First-principles data

formula  system  theory  remark  result
O vacancy close to the GaN(0001)/Al2O3 interface  N-face (000-1) GaN/a-Al2O3 interface 2, 1.1 Å into the Al2O3  TASK  one site in one model; one charge is only metastable; the defect moves or rebonds away from this site; the same calculation in HSE06 missed its lab check  (0/-1) charge transition level above the VBM of GaN 3.39 eV; (-1/-2) charge transition level above the VBM of GaN 3.79 eV
(V_O + 2H) defect near the interface of SiO2 on the polar surfaces of GaN  Ga-face (0001) GaN/a-SiO2 interface 1, 0.7 Å into the SiO2  r2SCAN  one site in one model; one charge is only metastable; the passivant doesn't stay bonded at the defect; the same calculation in HSE06 missed its lab check  (+4/+2) charge transition level above the VBM of GaN -0.04 eV; (+3/+2) charge transition level above the VBM of GaN -1.34 eV